DFT results

We ran PET-OMat-S (machine-learned potential) on a Cl substitutional on I (Cl_I) (3-fold site) in strontium iodide (SrI2) [Pbca] (1 in 16) and found that its substitution energy is -1.07 eV.
We ran GGA-PBEsol on Zn substituting for Fe in NbFeNiGa [I-4m2] (1 in 8) and found that its substitution energy is 0.83 eV.
When an As substitutional on Sb (As_Sb) (site 2 of 4) in ordered In0.6Al0.4P0.2Sb0.8 [R3m] (1 in 16) is calculated with HSE, the substitution energy is -0.37 eV.
When a Te substitutional on P (Te_P) in P1 Rb1 Zn1 [P-6m2] (1 in 12) is calculated with GGA-PBEsol (remark: doubtful), the substitution energy is 0.10 eV.